First-principles data

r2SCAN meta-GGA predicts that AuCuIn₂ (P3̄m1) has an atomic volume of 20.4 A^3/atom.
DFT (PBEsol) gives HfZrCN (P3m1) a Debye temperature derived from elastic moduli of 561.5 K.